First-principles data

r²SCAN+rVV10 predicts that Zn<sub>2</sub>BaRb<sub>2</sub>S<sub>4</sub> (space group C2/m) has a 3p orbital population per S atom (occupied states) of 5.3 and a mean energy of the filled sulfur 3p states measured from the valence band edge of -1.65 eV.